- Ti(CH3)Cl3/SiCl4/H2 thermal ALD of TiSi2 on Si-terminated C49-TiSi2(021) (a < c < b setting), doses: 10 Pa for 2 s then 100 Pa for 10 s then 100 Pa for 10 s, with 5 s purges: a mean-field microkinetic model on optB88-vdW//rev-vdW-DF2 (worse than guessing on published processes) (remark: this model missed its lab check; the model has no sink for the precursor's carbon, so any that stays limits growth; no growth of TiSi2, with solid C favoured; that may be false, as this functional puts deposition too far uphill) net Si growth per cycle (200 °C) 0.00 atoms/nm², net Ti growth per cycle (200 °C) 0.00 atoms/nm², net Si growth per cycle (300 °C) 0.00 atoms/nm², net Ti growth per cycle (300 °C) 0.00 atoms/nm², net Si growth per cycle (400 °C) 0.00 atoms/nm², net Ti growth per cycle (400 °C) 0.00 atoms/nm²